harmonic transition-state theory on rev-vdW-DF2 run on the reaction SiH3N(CH3)2* → SiH2N(CH3)2* + H* on Ru/Si-terminated CsCl-type RuSi(110) precovered with 6.2 CO per nm², 0.97 nm² cell (remark: this method missed its lab check on clean surfaces' barriers; the surface itself rearranges; may be too fast, as any rise to the separated fragments isn't counted) finished: common logarithm of the reaction probability per surface collision from the gas phase at 300 °C, layer blocking not included = -0.1
LAK on r²SCAN geometries run on amorphous In-Ga-Zn-O (In:Ga:Zn = 1:3:6), In atom (neighbours O at 2.12, 2.14, 2.18 and 2.20 Å; H at 1.84 Å; nearest metal Zn at 3.24 Å; 1.84 Å from the defect) at an O vacancy holding two H (charge 0; as two H on metals; the missing O was bonded to 3 In and 1 Zn; nearest metals Zn at 2.3 Å, In at 2.3 Å, In at 2.4 Å, In at 2.5 Å and In at 3.0 Å) (remark: such values missed their lab check, which had only other elements; a learned potential made the glass) finished: ¹¹⁵In nuclear quadrupole coupling constant (C_Q) = -201 MHz, η (EFG) = 0.69
r²SCAN+rVV10 run on Sn(NMe2)4 adsorbed on Si(100)-(2×1), with one NH2 and one H on each dimer, and every NH2 on the same side of the row, coverage 0.85 per nm², intact finished: net Bader charge of the adsorbate = -0.02 e, VL shift upon adsorption = -0.02 eV
HISS run on interstitial O in amorphous Ga-Zn oxide (Ga:Zn = 5:1), mean over sites, Fermi level at the conduction band minimum, against ½O2 (remark: a learned potential made the glass; not checked against measurements, and a related check on crystals missed) finished: E_form, charge state 0 = 1.13 eV, E_form, charge state -2 = -3.11 eV